Relaxed structures from a DFT study of an O vacancy near the interface of orthorhombic HfO2(100) on amorphous SiO2

They can include metastable forms and reference structures, such as a clean host or a free molecule. Learned potentials proposed many of the starting structures, and made any amorphous part.

A periodic cell (Hf50O173Si37, charge +1, net moment 1 μB), relaxed in r2SCAN:
260
Lattice="11.2608 0 0 0.0512 11.2991 0 0 0 25.829" pbc="T T T"
O 11.155 10.227 0.037
O 6.701 1.069 0.145
O 2.864 6.009 0.172
O 4.932 7.637 0.209
O 9.265 1.897 0.31
O 0.33 6.752 0.328
O 7.232 8.836 0.263
O 4.843 4.123 0.44
O 2.445 10.908 0.396
Hf 2.409 1.835 0.943
Hf 1.082 4.943 0.945
Hf 9.073 4.103 0.951
Hf 3.538 9.269 1.058
Hf 11.245 8.57 1.176
Hf 6.801 10.678 1.25
Hf 4.613 5.869 1.277
Hf 10.424 0.605 1.439
Hf 5.879 2.776 1.36
Hf 8.192 7.371 1.392
O 4.222 1.579 1.794
O 8.754 10.693 1.752
O 10.864 3.672 1.852
O 6.553 6.166 1.871
O 1.846 8.409 1.888
O 7.677 3.305 2.427
O 2.022 3.384 2.441
O 5.311 10.046 2.396
O 0.948 1.081 2.471
O 9.889 7.89 2.544
O 8.861 5.573 2.572
O 4.152 7.869 2.631
O 6.47 1 2.728
O 3.236 5.556 2.672
O 10.997 10.179 2.679
O 0.727 6.09 2.951
O 7.478 8.616 2.993
O 9.771 1.599 3.135
O 5.299 3.954 3.058
O 3.012 10.659 3.054
Hf 4.59 0.5 3.599
Hf 0.269 2.825 3.611
Hf 7.033 5.08 3.632
Hf 2.416 7.288 3.597
Hf 9.238 9.648 3.7
Hf 5.626 8.553 3.944
Hf 7.922 1.792 4.014
Hf 3.421 4.04 4.011
Hf 10.267 6.266 4
Hf 1.254 10.827 3.984
O 3.471 1.939 4.48
O 10.298 4.199 4.526
O 5.797 6.484 4.473
O 1.236 8.73 4.499
O 8.062 11.034 4.532
O 9.529 8.061 5.035
O 5.039 10.305 5.02
O 0.5 1.28 5.064
O 7.275 3.541 5.059
O 2.732 5.792 5.117
O 1.667 3.523 5.222
O 8.428 5.792 5.192
O 3.916 8.042 5.227
O 6.148 1.279 5.31
O 10.667 10.328 5.271
O 4.652 4.232 5.729
O 0.154 6.485 5.735
O 6.91 8.777 5.682
O 2.426 11.028 5.748
O 9.117 1.992 5.784
Hf 4.558 6.313 6.24
Hf 0.075 8.582 6.249
Hf 2.286 1.782 6.278
Hf 9.073 4.053 6.266
Hf 6.83 10.835 6.259
Hf 10.326 0.612 6.625
Hf 5.841 2.855 6.638
Hf 1.355 5.099 6.641
Hf 8.082 7.387 6.555
Hf 3.623 9.625 6.591
O 6.394 6.191 7.101
O 1.915 8.468 7.11
O 4.112 1.713 7.184
O 10.892 3.934 7.184
O 8.643 10.763 7.173
O 9.857 7.913 7.61
O 5.383 10.188 7.638
O 0.834 1.123 7.678
O 7.613 3.407 7.711
O 3.156 5.615 7.682
O 8.74 5.641 7.799
O 4.273 7.923 7.824
O 11.007 10.157 7.846
O 6.512 1.125 7.946
O 1.985 3.36 7.913
O 7.499 8.511 8.323
O 5.251 3.917 8.418
O 0.771 6.221 8.352
O 3.039 10.746 8.381
O 9.739 1.715 8.463
Hf 2.518 7.387 8.837
Hf 4.724 0.602 8.902
Hf 0.178 2.855 8.947
Hf 6.921 5.194 8.879
Hf 9.196 9.67 8.858
Hf 10.152 6.354 9.119
Hf 1.203 10.804 9.2
Hf 7.88 1.93 9.32
Hf 3.425 4.046 9.286
Hf 5.679 8.645 9.258
O 1.252 8.734 9.636
O 5.655 6.549 9.665
O 10.254 4.303 9.811
O 3.516 1.929 9.938
O 8.278 11.217 9.962
O 2.721 5.807 10.233
O 9.577 8.082 10.173
O 5.104 10.401 10.228
O 0.537 1.228 10.296
O 7.262 3.705 10.391
O 8.365 5.96 10.373
O 10.68 10.266 10.418
O 3.867 8.143 10.516
O 6.133 1.444 10.578
O 1.621 3.513 10.571
O 6.968 8.91 10.923
O 4.616 4.266 11.038
O 11.256 6.492 10.995
O 2.302 10.844 11.111
O 9.055 2.207 11.188
Hf 2.27 1.576 11.445
Hf 4.459 6.368 11.423
Hf 0.159 8.499 11.352
Hf 8.983 4.29 11.476
Hf 9.786 0.376 11.603
Hf 6.635 10.926 11.628
Hf 1.261 5.205 11.796
Hf 8.232 7.599 11.83
Hf 5.905 3.058 12.093
O 6.382 6.36 12.133
O 1.813 8.237 12.306
Hf 3.372 9.463 12.274
O 10.824 3.902 12.432
O 8.333 10.961 12.559
O 2.992 5.796 12.795
O 9.871 8.577 12.76
O 3.489 1.048 12.944
O 8.824 5.865 12.965
O 6.085 1.283 13.101
O 4.613 7.724 13.142
O 5.164 10.372 13.06
O 1.911 3.233 13.197
O 7.488 3.853 13.172
O 10.853 10.923 13.187
Si 0.303 2.788 13.312
Si 6.103 7.223 13.549
O 7.291 8.272 13.524
O 4.554 3.456 13.575
O 0.758 5.799 13.694
Si 4.793 0.529 13.774
Si 10.297 9.615 13.996
Si 7.848 5.187 14.117
O 2.771 9.874 14.141
Si 2.221 6.106 14.27
Si 3.171 3.5 14.366
O 6.503 6.017 14.598
O 10.992 2.498 14.735
O 0.315 8.899 14.671
O 2.826 4.872 15.133
O 2.455 7.437 15.112
Si 1.876 8.955 15.109
O 9.167 9.72 15.15
O 4.772 0.691 15.394
O 2.846 2.33 15.436
O 8.731 4.977 15.441
O 0.395 0.257 15.999
Si 11.013 1.713 16.158
O 9.493 7.379 16.339
Si 4.088 1.839 16.354
O 5.005 3.189 16.504
O 9.459 1.557 16.556
Si 9.196 8.962 16.596
Si 9.41 5.803 16.678
O 1.822 9.476 16.658
O 10.811 5.059 17.013
O 0.541 2.653 17.207
O 7.46 3.114 17.233
Si 0.609 10.417 17.162
O 7.776 9.137 17.408
O 10.458 9.623 17.398
Si 6.009 3.62 17.703
Si 8.643 2.196 17.797
O 3.666 1.401 17.857
Si 11.06 3.826 18.052
O 6.078 5.193 18.11
O 8.616 5.619 18.055
O 0.98 11.231 18.511
O 7.982 1.003 18.647
O 9.698 3.123 18.62
Si 7.06 8.915 18.877
O 5.548 2.78 19.002
Si 7.326 5.826 18.974
O 5.442 9.052 19.148
Si 4.256 1.864 19.319
O 0.695 4.302 19.283
O 7.303 7.389 19.308
O 1.25 6.887 19.662
O 9.996 -0.001 19.936
Si 8.414 0.119 19.926
O 7.77 9.967 19.88
Si 0.327 10.921 19.959
O 4.741 0.56 20.113
O 0.484 9.34 20.135
Si 1.159 5.413 20.333
O 3.289 2.664 20.364
O 7.47 5.045 20.375
O 3.05 8.734 20.366
Si 1.526 8.211 20.563
Si 4.659 8.781 20.567
O 2.628 5.1 20.9
O 0.961 0.466 21.135
O 8.006 0.916 21.246
O 5.08 4.364 21.17
O 5.149 7.423 21.31
Si 3.571 3.91 21.402
O 0.176 5.477 21.627
Si 4.694 0.182 21.692
Si 6.584 4.621 21.658
O 5.046 9.907 21.672
O 1.106 7.878 22.098
O 3.263 0.455 22.331
O 7.218 3.271 22.253
Si 7.244 1.675 22.41
Si 1.693 0.673 22.541
O 5.758 1.058 22.536
O 6.496 5.779 22.792
Si 0.454 6.563 22.805
Si 5.444 7.013 22.851
O 3.391 3.672 23.005
O 1.399 2.146 23.148
O 4.073 6.667 23.627
O 10.353 6.727 23.655
O 6.153 8.215 23.708
O 1.25 10.887 23.654
O 8.096 1.409 23.768
O 1.6 6.144 23.855
Si 2.532 2.851 24.11
Si 2.805 6.924 24.632
O 3.328 1.736 24.951
O 2.63 8.455 25.135
Si 10.139 6.415 25.243
Si 5.862 8.672 25.21
Si 1.145 11.065 25.237
Si 7.9 1.914 25.259
O 1.886 3.57 25.48
O 10.632 4.762 25.507
O 7.405 3.413 25.625
O 5.188 10.094 25.606
O 0.59 1.233 25.77
O 8.594 5.873 25.799
O 9.639 7.968 25.825

A periodic cell (Hf50O173Si37), relaxed in r2SCAN:
260
Lattice="11.2608 0 0 0.0512 11.2991 0 0 0 25.829" pbc="T T T"
O 9.641 7.986 0.003
O 11.158 10.238 0.037
O 6.702 1.085 0.136
O 2.866 6.021 0.177
O 4.929 7.648 0.22
O 9.267 1.913 0.301
O 0.333 6.771 0.33
O 7.231 8.851 0.266
O 4.85 4.147 0.427
O 2.446 10.925 0.396
Hf 2.404 1.854 0.948
Hf 9.07 4.123 0.955
Hf 1.084 4.961 0.953
Hf 3.542 9.294 1.081
Hf 11.247 8.588 1.187
Hf 4.615 5.88 1.294
Hf 6.803 10.698 1.252
Hf 10.424 0.625 1.442
Hf 5.878 2.798 1.356
Hf 8.194 7.392 1.403
O 8.755 10.712 1.747
O 4.222 1.602 1.786
O 10.862 3.691 1.847
O 6.554 6.19 1.873
O 1.848 8.428 1.891
O 7.673 3.328 2.422
O 2.018 3.407 2.432
O 5.315 10.064 2.398
O 0.949 1.103 2.463
O 8.86 5.596 2.575
O 4.15 7.891 2.646
O 9.89 7.912 2.553
O 6.467 1.024 2.718
O 3.223 5.578 2.675
O 10.997 10.202 2.677
O 5.293 3.994 3.04
O 0.722 6.113 2.952
O 7.478 8.635 2.997
O 3.016 10.68 3.042
O 9.767 1.623 3.127
Hf 4.596 0.523 3.605
Hf 0.265 2.85 3.616
Hf 7.032 5.107 3.643
Hf 2.414 7.31 3.615
Hf 9.239 9.671 3.711
Hf 7.918 1.819 4.018
Hf 3.419 4.068 4.021
Hf 10.266 6.289 4.015
Hf 5.63 8.571 3.962
Hf 1.259 10.848 3.987
O 3.473 1.966 4.466
O 10.294 4.224 4.521
O 5.795 6.505 4.476
O 1.238 8.756 4.502
O 8.055 11.06 4.521
O 0.502 1.302 5.045
O 9.525 8.088 5.046
O 5.038 10.329 5.023
O 7.268 3.568 5.055
O 2.73 5.819 5.122
O 1.665 3.55 5.215
O 8.43 5.817 5.202
O 3.92 8.064 5.244
O 6.141 1.307 5.296
O 10.669 10.353 5.258
O 4.646 4.258 5.726
O 0.158 6.516 5.734
O 6.908 8.799 5.69
O 2.436 11.052 5.741
O 9.114 2.022 5.772
Hf 2.291 1.809 6.278
Hf 9.066 4.084 6.285
Hf 4.553 6.338 6.268
Hf 0.067 8.613 6.264
Hf 6.822 10.867 6.268
Hf 10.322 0.64 6.618
Hf 8.082 7.412 6.586
Hf 3.629 9.65 6.611
Hf 5.836 2.88 6.651
Hf 1.354 5.128 6.654
O 6.395 6.208 7.104
O 1.909 8.514 7.123
O 8.641 10.784 7.148
O 4.107 1.734 7.185
O 10.894 3.955 7.171
O 0.838 1.145 7.64
O 9.86 7.94 7.627
O 7.611 3.434 7.706
O 3.149 5.648 7.689
O 5.391 10.212 7.652
O 8.749 5.672 7.821
O 4.263 7.953 7.845
O 10.994 10.186 7.822
O 6.5 1.162 7.923
O 1.989 3.385 7.905
O 0.765 6.245 8.349
O 7.492 8.52 8.337
O 9.745 1.733 8.439
O 5.241 3.944 8.416
O 3.055 10.773 8.387
Hf 4.738 0.632 8.928
Hf 0.188 2.889 8.941
Hf 6.918 5.215 8.898
Hf 2.499 7.419 8.871
Hf 9.173 9.715 8.874
Hf 10.166 6.419 9.169
Hf 1.204 10.813 9.163
Hf 7.895 1.923 9.322
Hf 3.414 4.069 9.317
Hf 5.673 8.675 9.294
O 1.198 8.751 9.636
O 5.655 6.578 9.677
O 10.285 4.349 9.819
O 8.15 11.201 9.876
O 3.523 1.95 9.969
O 0.576 1.247 10.215
O 2.708 5.833 10.237
O 9.569 8.151 10.215
O 5.12 10.442 10.258
O 7.268 3.715 10.382
O 8.378 5.971 10.381
O 10.643 10.367 10.371
O 3.864 8.188 10.527
O 6.14 1.471 10.574
O 1.612 3.532 10.558
O 4.626 4.302 11.03
O 11.272 6.57 11.017
O 6.972 8.918 10.956
O 9.084 2.199 11.131
O 2.211 10.827 11.103
Hf 4.418 6.4 11.438
Hf 0.156 8.656 11.42
Hf 2.239 1.573 11.466
Hf 9.001 4.27 11.476
Hf 6.74 10.937 11.621
Hf 10.032 0.476 11.703
Hf 1.175 5.211 11.832
Hf 8.222 7.559 11.838
Hf 5.886 3.048 12.063
O 6.356 6.351 12.133
O 1.837 8.277 12.297
Hf 3.366 9.544 12.321
O 10.806 3.908 12.454
O 8.486 11.052 12.513
O 2.966 5.756 12.796
O 9.88 8.293 12.848
O 3.485 0.817 12.902
O 8.781 5.806 12.967
O 11.037 10.445 12.998
O 6.101 1.258 13.071
O 1.851 3.087 13.146
O 5.266 10.306 13.085
Si 0.169 2.569 13.187
O 7.447 3.804 13.184
O 4.592 7.706 13.164
O 4.456 3.307 13.502
O 7.29 8.232 13.549
Si 6.084 7.203 13.554
O 0.747 5.825 13.726
Si 4.842 0.466 13.752
Si 10.356 9.352 14.014
Si 7.808 5.142 14.117
O 2.783 9.8 14.22
Si 3.071 3.382 14.303
Si 2.229 6.044 14.287
O 6.463 5.976 14.594
O 11.042 2.528 14.738
O 0.343 8.709 14.798
O 2.783 4.754 15.099
O 9.217 9.652 15.126
O 2.524 7.341 15.179
Si 1.917 8.851 15.181
O 4.814 0.665 15.373
O 2.829 2.231 15.42
O 8.691 4.957 15.451
O 0.403 0.231 15.974
Si 11.042 1.71 16.121
Si 4.097 1.8 16.323
O 9.48 7.348 16.376
O 9.484 1.532 16.534
O 5 3.159 16.483
Si 9.204 8.938 16.599
Si 9.399 5.764 16.676
O 1.831 9.438 16.711
O 10.802 5.018 17
O 0.552 2.615 17.224
O 7.46 3.067 17.211
Si 0.609 10.405 17.151
O 7.776 9.143 17.394
O 10.453 9.617 17.404
Si 6.012 3.586 17.674
O 3.688 1.366 17.838
Si 8.655 2.156 17.768
Si 11.055 3.79 18.044
O 6.086 5.159 18.085
O 8.626 5.571 18.069
O 0.958 11.24 18.499
O 7.999 0.96 18.622
O 9.692 3.085 18.611
Si 7.06 8.905 18.86
O 5.555 2.762 18.988
Si 7.322 5.801 18.957
O 5.444 9.049 19.147
Si 4.261 1.847 19.298
O 0.663 4.292 19.289
O 7.292 7.37 19.262
O 1.237 6.877 19.659
Si 8.411 0.099 19.921
O 7.775 9.941 19.878
Si 0.328 10.919 19.952
O 10.044 11.279 19.974
O 4.745 0.553 20.113
O 0.499 9.338 20.118
O 3.291 2.654 20.34
Si 1.141 5.403 20.331
O 7.455 5.052 20.377
O 3.056 8.709 20.359
Si 1.527 8.201 20.553
Si 4.664 8.774 20.565
O 2.615 5.085 20.882
O 0.97 0.461 21.127
O 7.977 0.91 21.227
O 5.068 4.364 21.156
O 5.165 7.423 21.314
Si 3.561 3.898 21.384
O 0.174 5.478 21.638
Si 4.69 0.18 21.692
Si 6.568 4.62 21.654
O 5.036 9.903 21.673
O 1.103 7.881 22.088
O 7.201 3.266 22.241
O 3.26 0.46 22.33
Si 7.236 1.671 22.404
Si 1.69 0.676 22.539
O 5.753 1.048 22.544
O 6.483 5.769 22.798
Si 0.455 6.571 22.81
Si 5.444 7.016 22.861
O 3.381 3.667 22.987
O 1.39 2.151 23.139
O 4.068 6.68 23.628
O 10.355 6.746 23.658
O 6.155 8.214 23.719
O 1.248 10.894 23.655
O 8.098 1.42 23.758
O 1.603 6.161 23.859
Si 2.522 2.859 24.107
Si 2.806 6.941 24.643
O 3.319 1.746 24.946
O 2.633 8.472 25.14
Si 5.859 8.681 25.221
Si 1.147 11.077 25.24
Si 7.903 1.93 25.253
Si 10.141 6.435 25.25
O 1.881 3.587 25.472
O 10.632 4.783 25.507
O 7.409 3.429 25.615
O 5.186 10.105 25.607
O 0.589 1.246 25.763
O 8.594 5.894 25.802

A periodic cell (Hf50O173Si37, charge +1, net moment 1 μB), relaxed in r2SCAN:
260
Lattice="11.2608 0 0 0.0512 11.2991 0 0 0 25.829" pbc="T T T"
O 11.142 10.241 0.029
O 6.696 1.091 0.119
O 2.855 6.022 0.145
O 4.92 7.661 0.218
O 9.262 1.913 0.296
O 0.328 6.767 0.305
O 7.227 8.856 0.271
O 4.848 4.151 0.409
O 2.432 10.923 0.382
Hf 2.398 1.849 0.935
Hf 9.065 4.119 0.937
Hf 1.08 4.959 0.924
Hf 3.534 9.296 1.058
Hf 11.239 8.583 1.165
Hf 6.794 10.706 1.234
Hf 5.875 2.8 1.331
Hf 4.604 5.884 1.266
Hf 10.419 0.622 1.426
Hf 8.189 7.389 1.388
O 8.746 10.713 1.741
O 4.218 1.608 1.777
O 10.857 3.703 1.839
O 6.542 6.193 1.861
O 1.84 8.43 1.876
O 7.663 3.334 2.404
O 2.014 3.409 2.424
O 5.313 10.071 2.388
O 0.94 1.107 2.452
O 9.883 7.915 2.536
O 3.213 5.585 2.65
O 8.85 5.599 2.575
O 4.141 7.901 2.643
O 6.464 1.031 2.701
O 10.994 10.2 2.665
O 0.713 6.126 2.947
O 5.286 3.996 3.03
O 7.474 8.625 2.998
O 3.011 10.69 3.03
O 9.763 1.63 3.114
Hf 4.593 0.53 3.583
Hf 0.26 2.858 3.597
Hf 7.02 5.113 3.624
Hf 2.402 7.314 3.593
Hf 9.226 9.675 3.688
Hf 5.623 8.575 3.945
Hf 7.916 1.824 3.992
Hf 3.414 4.077 3.997
Hf 10.258 6.297 4.002
Hf 1.255 10.854 3.966
O 3.468 1.974 4.456
O 10.294 4.234 4.519
O 5.794 6.51 4.476
O 1.241 8.764 4.498
O 8.046 11.067 4.505
O 0.499 1.308 5.031
O 7.267 3.573 5.04
O 9.521 8.095 5.035
O 5.032 10.335 5.008
O 2.727 5.826 5.102
O 1.657 3.563 5.208
O 8.419 5.825 5.207
O 10.662 10.361 5.238
O 6.128 1.316 5.276
O 3.923 8.069 5.254
O 4.642 4.265 5.722
O 0.15 6.527 5.739
O 6.902 8.808 5.686
O 2.434 11.06 5.734
O 9.111 2.033 5.757
Hf 2.296 1.818 6.248
Hf 0.061 8.628 6.24
Hf 6.809 10.876 6.247
Hf 9.065 4.091 6.264
Hf 4.545 6.338 6.253
Hf 10.321 0.643 6.581
Hf 5.848 2.883 6.619
Hf 1.355 5.143 6.639
Hf 8.065 7.425 6.569
Hf 3.629 9.659 6.596
O 6.381 6.224 7.124
O 1.903 8.515 7.118
O 8.635 10.797 7.115
O 4.098 1.775 7.189
O 10.879 3.982 7.187
O 0.833 1.165 7.625
O 9.842 7.969 7.612
O 5.381 10.225 7.635
O 7.616 3.448 7.695
O 3.141 5.661 7.664
O 8.75 5.683 7.838
O 10.994 10.207 7.809
O 6.485 1.185 7.895
O 1.985 3.397 7.883
O 4.251 7.973 7.88
O 7.468 8.521 8.346
O 9.739 1.75 8.418
O 5.277 3.947 8.423
O 0.764 6.271 8.375
O 3.042 10.78 8.381
Hf 2.478 7.458 8.848
Hf 4.721 0.631 8.918
Hf 0.193 2.872 8.895
Hf 6.923 5.233 8.893
Hf 9.146 9.752 8.85
Hf 10.137 6.503 9.146
Hf 1.195 10.854 9.148
Hf 7.886 1.913 9.282
Hf 3.467 3.985 9.268
Hf 5.663 8.673 9.314
O 1.191 8.797 9.641
O 5.641 6.569 9.735
O 8.049 11.185 9.798
O 10.496 4.448 9.927
O 3.497 1.917 9.963
O 0.556 1.274 10.214
O 2.744 5.802 10.174
O 9.512 8.205 10.205
O 5.108 10.443 10.245
O 10.6 10.439 10.349
O 7.314 3.725 10.373
O 8.413 5.962 10.386
O 1.658 3.48 10.496
O 6.154 1.486 10.559
O 3.85 8.166 10.626
O 11.231 6.693 11.004
O 6.932 8.89 11.002
O 9.177 2.252 11.081
O 4.594 4.265 11.068
O 2.172 10.86 11.129
Hf 1.141 5.202 11.382
Hf 0.092 8.755 11.41
Hf 9.051 4.279 11.468
Hf 4.401 6.346 11.473
Hf 2.186 1.587 11.568
Hf 6.748 10.926 11.608
Hf 10.136 0.565 11.707
Hf 8.175 7.538 11.859
Hf 5.981 3.013 12.023
O 6.357 6.225 12.149
O 1.74 8.365 12.319
Hf 3.286 9.574 12.317
O 8.512 11.126 12.423
O 10.951 4.083 12.495
O 2.465 5.855 12.769
O 9.818 8.324 12.834
O 3.455 0.798 12.964
O 6.095 1.194 13.04
O 8.831 5.777 12.977
O 10.995 10.468 13.012
O 5.225 10.246 13.072
O 7.598 3.711 13.167
O 1.975 3.193 13.288
O 4.538 7.383 13.314
O 4.632 3.249 13.485
Si 6.083 7 13.618
O 7.226 8.104 13.588
Si 4.841 0.412 13.756
Si 0.465 3.699 13.859
Si 10.276 9.381 14.009
Si 7.919 5.038 14.136
Si 3.318 3.408 14.338
O 2.771 9.723 14.26
Si 2.218 5.922 14.417
O 11.019 2.496 14.607
O 0.773 5.117 14.58
O 6.551 5.793 14.635
O 0.251 8.72 14.794
O 3.293 4.877 15.004
O 9.119 9.651 15.105
O 2.296 7.28 15.223
Si 1.821 8.841 15.201
O 4.819 0.623 15.378
O 8.857 4.895 15.443
O 2.932 2.322 15.469
O 0.373 0.252 15.917
Si 11.04 1.74 16.053
Si 4.16 1.761 16.366
O 9.437 7.349 16.382
O 9.491 1.603 16.47
O 5.107 3.084 16.525
Si 9.128 8.941 16.585
Si 9.42 5.769 16.718
O 1.73 9.453 16.721
O 0.583 2.696 17.086
O 10.836 5.097 17.126
Si 0.518 10.448 17.131
O 7.527 3.069 17.32
O 7.705 9.129 17.379
O 10.359 9.667 17.371
Si 8.736 2.139 17.792
Si 6.058 3.537 17.755
O 3.707 1.335 17.866
Si 11.127 3.792 18.054
O 8.584 5.535 18.057
O 6.064 5.109 18.165
O 0.74 0.053 18.453
O 8.167 0.875 18.599
O 9.801 3.036 18.631
Si 7.035 8.884 18.863
O 5.599 2.674 19.041
Si 7.316 5.781 18.993
O 5.427 9.02 19.162
Si 4.275 1.799 19.34
O 0.784 4.217 19.291
O 7.296 7.354 19.261
O 1.279 6.826 19.632
O 0.615 9.328 19.934
O 7.761 9.914 19.875
Si 0.339 10.902 19.944
Si 8.443 0.045 19.953
O 4.714 0.488 20.145
O 10.052 11.148 20.189
Si 1.195 5.364 20.33
O 3.32 2.635 20.367
O 7.495 5.052 20.419
O 3.086 8.642 20.417
Si 1.542 8.168 20.507
Si 4.687 8.734 20.598
O 2.663 5.082 20.912
O 1.065 0.415 21.085
O 7.931 0.924 21.181
O 5.11 4.34 21.165
O 5.223 7.385 21.322
Si 3.602 3.885 21.402
O 0.195 5.45 21.611
Si 4.703 0.133 21.73
Si 6.6 4.605 21.688
O 5.066 9.859 21.708
O 0.995 7.907 22.016
O 7.226 3.251 22.276
O 3.286 0.405 22.395
Si 7.24 1.654 22.405
Si 1.713 0.648 22.53
O 5.76 1.029 22.56
O 6.499 5.74 22.843
Si 0.426 6.577 22.766
Si 5.472 6.995 22.876
O 3.416 3.659 23.005
O 1.419 2.133 23.113
O 4.079 6.687 23.626
O 10.332 6.72 23.631
O 1.217 10.887 23.64
O 6.182 8.197 23.729
O 8.115 1.382 23.75
O 1.599 6.211 23.807
Si 2.533 2.846 24.097
Si 2.801 6.954 24.616
O 3.324 1.74 24.951
O 2.631 8.482 25.126
Si 7.905 1.923 25.233
Si 10.132 6.427 25.226
Si 5.861 8.683 25.215
Si 1.131 11.076 25.224
O 1.876 3.58 25.454
O 10.627 4.776 25.489
O 7.411 3.425 25.59
O 5.187 10.11 25.592
O 0.58 1.247 25.751
O 8.588 5.888 25.795
O 9.634 7.979 25.811
